Calculations on a Si vacancy near the interface of Si3N4 on Si(111) (0.7 Å into the Si from interface 1, at a site bonded to 1 N + 3 Si, Fermi level at the VBM of Si, against Si) with DFT-r2SCAN (remark: one site in one model; not checked against measurements) yield a formation energy (charge -2) of 5.36 eV.
With DFT-PBEsol, we obtain for the band of the Al-N stretch of NH2 bonded to Al and Mo (mixed with the wag of NH2 bonded to Al; 2 modes per cell) at the reacting site after the step N-H* + MoO2Cl2 → N-MoO2Cl* + HCl on AlN(10-10) with all Al on-top sites singly occupied by NH2 and all N on-top sites by H (slab model with a cell area of 0.9 nm²) (remark: not checked against measurements; the product may have lower forms; less sure, as it couples to atoms that were held) an infrared intensity (per cell, field normal to the surface) of 12 km/mol.
With rev-vdW-DF2, we obtain for the band of the symmetric Si-O stretch of O bonded to two Si (mixed with the symmetric Si-C stretch of CH3 bonded to Si; one mode per cell) at the reacting site after the step O-H* + SiMe3(NMe2) → O-SiMe3* + HNMe2 on Si(100)-(2×1) surface made up of H–Si–Si–OH dimers with all OH groups on one side of the row (slab model with a cell area of 1.2 nm²) (remark: the product may have lower forms) a harmonic wavenumber of 535 cm-1.
Calculations on a Zn atom (bonded to 4 O; 3.44 Å from the defect) at an O vacancy with one H 3.1 Å away (charge -1; as H on metal; the missing O was bonded to 3 Ga; the metals nearest to the vacant site are Ga at 1.6 Å, Ga at 2.3 Å, Ga at 2.6 Å, Ga at 3.0 Å and Zn at 3.2 Å) in amorphous In-Ga-Zn-O (In:Ga:Zn = 1:4:1) with DFT-r2SCAN (remark: such values missed their lab check; a learned potential made the glass; it may ionize in a larger cell; metals trap two of the electrons, and in HSE06 such forms are almost never as stable as charge +1; includes a lasting rearrangement of the glass) yield a quadrupole coupling C_Q of ⁶⁷Zn of 54.7 MHz and a field-gradient asymmetry η of 0.35.
With DFT-HSE06, we obtain for the Pt_Zr defect in baddeleyite (ZrO2) (charge -1, spin 1/2, about C1 symmetry, nucleus: O with 2 Zr at 1.99 to 2.07 Å and 1 Pt at 2.28 Å, 2.28 Å from the atom with the most spin) (remark: this charge is never the stable one) a net p spin on the atom (in its PAW sphere) of 0.096 electrons.
Calculations on interstitial H (3.6 Å into the electrode from the electrode's outer plane; nearest its centre are H at 0.0 Å, N at 1.0 Å and Ti at 1.9 Å) in a stack of amorphous Al2O3 layer between (001)-oriented TiN electrodes with PBEsol on r2SCAN geometries (remark: atoms' shifts narrowly missed their lab check; one small model of the interface; the stack has a lower, rebuilt form) yield an initial-state Ti 2p binding-energy shift caused by the defect (one atom 2.8 Å from the defect's centre) of 0.02 eV, an initial-state Ti 2p binding-energy shift caused by the defect (mean over 2 atoms 2.9 Å from the defect's centre) of 0.01 eV, an initial-state N 1s binding-energy shift caused by the defect (one atom 3.1 Å from the defect's centre) of 0.03 eV and an initial-state N 1s binding-energy shift caused by the defect (mean over 4 atoms 3.2 Å from the defect's centre) of 0.05 eV.
Calculations on the recoil ejection of AlF from the surface of rearranged form of amorphous Al2O3 with F, then modified (O replaced by 2 F: 5.4 per nm²) (kick away from the surface along its normal, on AlF as a whole incl. bridging ligands, 1 Al-O, 3 Al-F and 1 F-Al anchoring bonds, Al 2.14 Å below the topmost atom, 1.11 nm² cell, 0 K) with HSE06 on r2SCAN geometries (remark: not checked against measurements; a learned potential made the glass) yield a frozen-atom removal energy (to take neutral AlF far away with every atom frozen) of 13.69 eV.
Calculations on Zr on Ru's site in amorphous Ru50Zr50 (mean over sites) with RPBE on r2SCAN geometries (remark: the same calculation in r2SCAN missed its lab check; a learned potential made the glass; only 1 site gave a value; sites were chosen for an easy hop of the host's atom) yield an activation energy of the vacancy hop relative to Ru's own (barrier difference less binding) of -0.21 eV.
With rev-vdW-DF2, we obtain for NH2NH* → NH2N* + H* on Pt(111) (remark: not checked against measurements) a reaction energy (each species adsorbed separately) of 0.12 eV.
Calculations on the reaction 1/2 O2(g) → O(surface) on diamond(111), with one H on each top C atom, after adsorbing 2.3 O per nm² (0.88 nm² cell) with r2SCAN+rVV10 (remark: this method missed its lab check on metals) yield a mean reaction energy (from zero up to this coverage) of -1.72 eV and a mean reaction energy (from 1.1 per nm² up to this coverage) of -1.79 eV.
Calculations on the ligand transfer F* + BCl3 → Cl* + BFCl2, which hands Cl to a top Sc atom (originally bonded to 5 F) on ScF3(100) at its fivefold site (1.62 nm² cell) with HSE06-D3(BJ)//r2SCAN+rVV10 (remark: r2SCAN+rVV10 missed its lab check on barriers; a higher saddle may lie on the way; a lower path may exist; a more strongly bound state lies off this path) yield an overall barrier (largest rise from any state to a later one, desorption included) of 1.22 eV.
With r2SCAN+rVV10, we obtain for layered hexagonal (held flat) AlN with Be on 8.33% of the cation sites and Ti on 8.33% of the cation sites (stress-free, one quasi-random Al40Be4Ti4N48 cell) (remark: not checked against measurements) an energy relative to the wurtzite phase of 159.4 meV per formula unit.
With DFT-r2SCAN, we obtain for an O atom (bonded to 2 In and 2 Zn; 2.49 Å from the defect) at interstitial H (charge -1; as a hydroxyl; nearest metals Zn at 2.5 Å, In at 2.6 Å, Zn at 2.9 Å, In at 2.9 Å and Zn at 3.4 Å) in amorphous In-Ga-Zn-O (In:Ga:Zn = 1:1:4) (remark: such values missed their lab check; a learned potential made the glass; metals trap two of the electrons, and in HSE06 such forms are almost never as stable as charge +1; includes a lasting rearrangement of the glass) a quadrupole coupling C_Q of ¹⁷O of -2.64 MHz and a field-gradient asymmetry η of 0.17.
Calculations on N on O's site near the interface of Al2O3 on GaN(0001) (1.1 Å into the amorphous Al2O3 from interface 1, the Ga face, (0001), of GaN against Al2O3, at a site bonded to 2 Al + 1 Ga) with DFT-r2SCAN (remark: one site in one model; shallow levels aren't counted) yield a stable charge with the Fermi level at the VBM of GaN of 0.00 e and a stable charge with the Fermi level at the CBM of GaN of -1 e.
With HSE06 ΔSCF on r2SCAN geometries, we obtain for an O atom (neighbours Zn at 1.88 Å (which has 3 O), In at 2.07 Å (5 O), In at 2.15 Å (5 O), Zn at 2.22 Å (5 O)) in amorphous In-Ga-Zn-O (In:Ga:Zn = 2:1:3) (quenched sample no. 3, free of defects) (remark: not checked against measurements; a learned potential made the glass) a core-level O 1s binding-energy shift (relative to its element's mean in the defect-free film) of 0.21 eV.
Calculations on the gas-phase abstraction Ni(EtCp)2 + OH → Ni(cyclo[C(CH2CH2)CHCHCHCH])(EtCp) + H2O with ωB97M-V on a saddle from the learned potential OrbMol-v2 (remark: not checked against measurements; DFT didn't confirm this saddle) yield a transition-state electronic energy relative to the separated reactants (doublet path) of 67.1 kJ/mol.